Computed values

1. clean TiN(100), reaction Mo(CO)6 → Mo(CO)5* + CO* at a full inhibitor layer of bis(dimethylamino)dimethylsilane (bound by SiMe2(NMe2)2 → SiC4H12N* + C2H6N*; 1.1 per nm²), less one molecule per cell,, 1.78 nm² slab cell, gas phase at 10 Pa: transition-state theory on r²SCAN+rVV10 (remark: not checked against measurements; from a constrained structure, not a true saddle; its electronic state is in doubt; with estimated vibrations) Arrhenius activation energy of the reaction from the adsorbed state (250 °C) 0.29 eV, log10 of the prefactor of the reaction from the adsorbed state in s⁻¹ (250 °C) 13.1, log10 of the rate constant of the reaction from the adsorbed state in s⁻¹ (250 °C) 10.3, log10 of the reverse rate constant in s⁻¹ (250 °C) 7.9, log10 of the forward rate per site in s⁻¹, ignoring the reverse reaction (250 °C) 4.2
2. a-SiO₂ with a surface OH coverage of 4.1 per nm², reaction Ru(tmm)(CO)3 → Ru(tmm)(CO)2* + CO (Ru(tmm)(CO)3 = tricarbonyl(trimethylenemethane)ruthenium) at a full inhibitor layer of 1,3-diisopropylimidazol-2-ylidene (bound by IiPr + H* → C9H17N2*; 0.7 per nm²), slab cell with a surface area of 1.45 nm²: optB88-vdW//r²SCAN+rVV10 (remark: not checked against measurements; an unconfirmed saddle; one patch of a glass that a learned potential made; the slab has a lower form) transition-state energy (relative to the separated reactants) 0.86 eV, activation barrier (from the adsorbed state) 1.73 eV, shift of the transition-state energy by the inhibitor (inhibited less uninhibited surface, each at its best site) 0.15 eV
3. Cu (111), bare, HfCl4 adsorbed on a full inhibitor layer of 1,3-diisopropylimidazol-2-ylidene (bound by IiPr → IiPr*; 1.3 per nm²), 1.48 nm² slab cell, gas phase at 10 Pa: transition-state theory on rev-vdW-DF2//r²SCAN+rVV10 (remark: not checked against measurements; it binds more strongly between the inhibitors; rates may be too high at low temperature; with estimated vibrations) log10 of the equilibrium fractional coverage by the intact molecule, ignoring reactions (250 °C) -9.0
4. hydroxylated wurtzite ZnO(0001) (5.6 bridging OH/nm²), reaction HfCp(NMe2)3 → Hf(C5H5)(NMe2)2* + NMe2* (HfCp(NMe2)3 = (cyclopentadienyl)tris(dimethylamido)hafnium), 1.08 nm² slab cell, gas phase at 10 Pa: transition-state theory on r²SCAN+rVV10 (remark: this method missed its lab check on sticking probabilities; a lower, reacted state exists; includes a rearrangement of the surface; the adsorbed molecule has a nearly broken bond; the polar slab has an unscreened field; the product can fall back, so it assumes a further step that takes 1 s; the saddle may be that of another motion; with estimated vibrations) log10 of the net rate per site in s⁻¹, ignoring competing reactions (150 °C) 1.1, log10 of the net rate per site in s⁻¹, ignoring competing reactions (250 °C) 0.8, log10 of the net rate per site in s⁻¹, ignoring competing reactions (350 °C) -0.6, log10 of the net rate per site in s⁻¹, ignoring competing reactions (450 °C) -3.2